AuCu3-type Sn₃Y by r2SCAN -> electron-phonon resistivity at 300 K 27.6 μΩ-cm